{"compound": "orthorhombic Y3C4S", "space_group": "Immm, #71", "method": "DFT-r2SCAN", "E_f [eV atom⁻¹]": -0.86}
{"compound": "LiMgTiRuO6", "space_group": "R3", "method": "DFT-r2SCAN", "mean atomic volume [Å³/atom]": 10.1}